compound & symmetry & functional & ΔH$_{f}$ [eV per atom] \\
\hline
Mo3GaSi5 & P2 & r2SCAN meta-GGA & -0.4 \\
Rb$_{2}$LiVO$_{4}$ & No. 216 & r²SCAN+U & -2.3 \\
YNi$_{2}$ & No. 191 & DFT-LDA & -0.4 \\
FeIn$_{2}$SnO$_{6}$ & No. 73 & r²SCAN+U & -1.8 \\
SnSbSe$_{2}$S$_{2}$ & No. 164 & r²SCAN+rVV10 & -0.3 \\
RaMgSi & No. 129 & r2SCAN meta-GGA & -0.4 \\
Fe2RhPt2Al & P2/m & r2SCAN meta-GGA & -0.6 \\
TaBN & P-3m1 & r²SCAN+D4 & -0.7 \\